First-principles data

Fe3Si in Fm-3m, (110) surface, 9.9 Å film by PBE => mean distance to the nearest neighbour 2.414 Å, distance between the film's outermost nuclei 7.994 Å, shortest distance between two atoms 2.401 Å
tetragonal CrB(110) surface in No. 141, slab thickness = 4.1 Å by r2SCAN => mean distance to the nearest neighbour 1.892 Å, distance between the film's outermost nuclei 2.593 Å, shortest distance between two atoms 1.693 Å
Cr1 Cu1 S2(11-20) surface in No. 160, slab thickness = 5.2 Å by r2SCAN => mean distance to the nearest neighbour 2.245 Å, distance between the film's outermost nuclei 3.667 Å, shortest distance between two atoms 2.176 Å
B2 KCl in Pm-3m, (110) surface, 8.1 Å film by PBE => mean distance to the nearest neighbour 3.289 Å, distance between the film's outermost nuclei 5.415 Å, shortest distance between two atoms 3.260 Å
In2PSb in R3m, (11-20) surface, 4.4 Å film by PBE => mean distance to the nearest neighbour 2.598 Å, distance between the film's outermost nuclei 3.199 Å, shortest distance between two atoms 2.518 Å
Ge2 Pt1 Ti1(010) surface in No. 26, slab thickness = 12.9 Å by PBE => mean distance to the nearest neighbour 2.553 Å, distance between the film's outermost nuclei 11.27 Å, shortest distance between two atoms 2.474 Å
Cl4 Fe1 Mn1 in No. 12, two-dimensional structure, thickness of 2 layers by rVV10 => mean distance to the nearest neighbour 2.509 Å, height between the outermost atoms 8.621 Å, mean spacing of the layers 5.809 Å
Al1 As3 Ga1 In1, thin (010)-oriented layer, approximately 10 Å in thickness, {100}-oriented in the parent tetragonal frame, phosphorus in place of the outermost arsenic by PBE => mean distance to the nearest neighbour 2.464 Å, height between the outermost atoms 8.692 Å, distance from a replaced site to the nearest atom of the rest of the film 2.375 Å
C1 Hf2 N1(010) surface in No. 59, slab thickness = 6.9 Å by PBE => mean distance to the nearest neighbour 2.235 Å, distance between the film's outermost nuclei 4.684 Å, shortest distance between two atoms 2.166 Å
ZrNbCN in R3m, (11-20) surface, 6.4 Å film by PBEsol => mean distance to the nearest neighbour 2.105 Å, distance between the film's outermost nuclei 4.775 Å, shortest distance between two atoms 2.034 Å
AlB2-type TiB2(11-20) surface in No. 191, slab thickness = 9.1 Å by PBEsol => mean distance to the nearest neighbour 1.925 Å, distance between the film's outermost nuclei 7.564 Å, shortest distance between two atoms 1.692 Å
Cr1 Hf1 N3 Ta1(010) surface in No. 44, slab thickness = 8.7 Å by PBEsol => mean distance to the nearest neighbour 2.093 Å, distance between the film's outermost nuclei 7.031 Å, shortest distance between two atoms 2.046 Å
Si2C in C2221, (010) surface, 3.7 Å film by PBE => mean distance to the nearest neighbour 1.844 Å, distance between the film's outermost nuclei 2.514 Å, shortest distance between two atoms 1.809 Å
AgCuAl in P3m1, (11-20) surface, 7.0 Å film by PBEsol => mean distance to the nearest neighbour 2.527 Å, distance between the film's outermost nuclei 5.703 Å, shortest distance between two atoms 2.429 Å
TaAs in I41md, (100) surface, 5.2 Å film by r2SCAN => mean distance to the nearest neighbour 2.565 Å, distance between the film's outermost nuclei 3.760 Å, shortest distance between two atoms 2.433 Å
Au1 Na2(101) surface in No. 140, slab thickness = 4.3 Å by LDA => mean distance to the nearest neighbour 2.811 Å, distance between the film's outermost nuclei 3.116 Å, shortest distance between two atoms 2.689 Å